{"formula": "tetragonal SrMg4Ge3", "sg": "P4/mmm", "xc": "OFR2", "density of states within about 0.4 eV of the Fermi level [states/eV per atom]": 0.161}
{"formula": "BaMgAg", "sg": "Pnma", "xc": "rev-vdW-DF2", "remark": "doubtful: it includes the strain energy of another functional's geometry", "formation energy [eV/atom]": -0.25}
{"formula": "infinite-layer barium cuprate", "xc": "HSE", "elastic constant C33 [GPa]": 175.8, "elastic constant C44 [GPa]": 51.04, "Poisson's ratio (Hill average)": 0.266, "longitudinal speed of sound in a polycrystal [km/s]": 5.406, "transverse speed of sound in a polycrystal [km/s]": 3.054, "elastic Debye temperature [K]": 409.4}
{"formula": "rhombohedral YZrP2", "sg": "R-3m", "case": "(10-10) slab, 5.5 Å film", "xc": "rMS-RPBEl", "calculated band gap [eV]": 0.00}
{"formula": "rhombohedral Cr2RhN", "sg": "R3m", "case": "(11-20) slab, 5.4 Å film", "xc": "HSE", "remark": "doubtful: it includes the strain energy of another functional's geometry", "surface energy [J/m2]": 2.30}
{"formula": "orthorhombic CoNi5Si6", "sg": "Pmm2", "case": "neutral Ni-on-Co antisite (NiCo), 48-atom cell, from the pure elements", "xc": "r²SCAN", "formation energy [eV]": -0.24}
{"formula": "rhombohedral Y6UO12", "sg": "R-3", "case": "neutral Li interstitial (Li_{i}), 38-atom cell", "xc": "DSH", "remark": "doubtful", "calculated widest gap near the Fermi level [eV]": 3.735}
{"formula": "monoclinic ZrTi5C6", "sg": "C2/m", "case": "B at the C position (BC) (site 1 of 2), 1 in 18", "xc": "HISS", "density of states within about 0.4 eV of the Fermi level [states/eV per atom]": 0.114}